| Crystal | Symmetry | System | Method | Remark | Result |
|---|---|---|---|---|---|
| GaAlNSb | Pmc21 | - | HSE06 | - | lowest optical phonon frequency at Γ (imaginary shown as negative) 55.19 cm^-1 |
| SrB2C2 | I4/mcm | - | r2SCAN | - | lowest optical phonon frequency at Γ (imaginary shown as negative) 146.1 cm^-1; directionally averaged lattice thermal conductivity κL at 300 K 34.28 W/(m K); κph(300 K) perpendicular to the c axis 44.58 W/(m K); c-axis component of the lattice thermal conductivity tensor at 300 K 13.67 W/(m K); mean phonon thermal conductivity κph at 300 K, excluding phonon-isotope scattering 37.06 W/(m K) |
| GaAl3PAs3 | Amm2 | under biaxial strain of +3% in the (001) plane | PBEsol | - | lowest optical phonon frequency at Γ (imaginary shown as negative) 69.59 cm^-1; directionally averaged lattice thermal conductivity κL at 300 K 32.67 W/(m K); mean phonon thermal conductivity κph at 300 K, excluding phonon-isotope scattering 33.10 W/(m K) |
| In2Ga2AlAs5 | I-4m2 | +0.8% biaxial strain in the (001) plane | HSE06 | - | lowest optical phonon frequency at Γ (imaginary shown as negative) 51.05 cm^-1 |
| Rb2VCl3F | Immm | - | MACE-MPA-0 (machine-learned potential) | not the ground state | lowest optical phonon frequency at Γ (imaginary shown as negative) 39.10 cm^-1 |
| Ba2Au2SnSbGe4 | Amm2 | - | r2SCAN | - | lowest optical phonon frequency at Γ (imaginary shown as negative) 51.92 cm^-1 |
| ZrTeS4 | P2/m | - | rev-vdW-DF2 | - | lowest optical phonon frequency at Γ (imaginary shown as negative) 49.15 cm^-1 |
| beryllium zinc oxide (BeZn3O4) | I-42m | - | r2SCAN | - | lowest optical phonon frequency at Γ (imaginary shown as negative) 144.8 cm^-1 |
| Mg2Zn2SeTe3 | P-4m2 | - | vdW-DF | - | lowest optical phonon frequency at Γ (imaginary shown as negative) 47.25 cm^-1 |
| RhSn2 intermetallic | Fm-3m | biaxially strained by +2% in the (001) plane, cell otherwise fixed | r2SCAN | - | lowest optical phonon frequency at Γ (imaginary shown as negative) 124.7 cm^-1 |
| Mg5Pd intermetallic | P-62m | - | HSE06 | - | lowest optical phonon frequency at Γ (imaginary shown as negative) 80.06 cm^-1 |
| titanium oxide (TiO) | P-62m | under biaxial strain of -2.4% in the (10-10) plane | PET-MAD-S 1.6 (machine-learned potential) | - | lowest optical phonon frequency at Γ (imaginary shown as negative) 273.5 cm^-1 |
| V5Mo2 intermetallic | I4/mmm | under an applied pressure of 10 GPa | PET-OMAD-S (machine-learned potential) | - | lowest optical phonon frequency at Γ (imaginary shown as negative) 57.51 cm^-1 |
| BeCdSeTe | Pmm2 | under biaxial strain of +0.5% in the (100) plane | PET-MAD-S 1.6 (machine-learned potential) | - | lowest optical phonon frequency at Γ (imaginary shown as negative) 67.21 cm^-1 |
| RbCsTl2BrCl3 | Pm | - | PBEsol | - | lowest optical phonon frequency at Γ (imaginary shown as negative) 21.85 cm^-1; mean electronic dielectric constant ε∞ 3.320; isotropically averaged refractive index n(λ → ∞) 1.822 |
| hafnium rhenium boride (HfReB2) | Amm2 | - | PET-OMAD-S (machine-learned potential) | - | lowest optical phonon frequency at Γ (imaginary shown as negative) 138.7 cm^-1 |
| MgCuZn intermetallic | Pm | - | PET-MAD-S 1.6 (machine-learned potential) | doubtful | lowest optical phonon frequency at Γ (imaginary shown as negative) 39.62 cm^-1 |
| CoNi3 intermetallic | R-3m | under biaxial strain of +1.6% in the (0001) plane | MACE-MPA-0 (machine-learned potential) | - | lowest optical phonon frequency at Γ (imaginary shown as negative) 106.7 cm^-1 |
| Na2CaMgAs2 | P-4m2 | - | PET-OMat-S (machine-learned potential) | - | lowest optical phonon frequency at Γ (imaginary shown as negative) 18.35 cm^-1 |
| magnesium zirconium nitride (Mg2ZrN2) | P-3m1 | -3% strain along [0001], no Poisson relaxation | r2SCAN | - | lowest optical phonon frequency at Γ (imaginary shown as negative) 175.7 cm^-1 |
| magnesium copper aluminum selenide (Mg2CuAlSe4) | I-42m | - | PET-OMAD-S (machine-learned potential) | - | lowest optical phonon frequency at Γ (imaginary shown as negative) 64.85 cm^-1 |
| yttrium gallium nitride (Y5GaN6) | P2/m | - | PBEsol | - | lowest optical phonon frequency at Γ (imaginary shown as negative) -100.2 cm^-1 |
| LaScCS | R3m | - | HSE06 | - | lowest optical phonon frequency at Γ (imaginary shown as negative) 126.1 cm^-1 |
| cesium potassium hydride (CsKH2) | R3m | cell parameters taken from RbKH2 | r2SCAN | - | lowest optical phonon frequency at Γ (imaginary shown as negative) 67.32 cm^-1; mean electronic dielectric constant ε∞ 2.932; isotropically averaged refractive index n(λ → ∞) 1.712; refractive index difference ne − no 0.023 |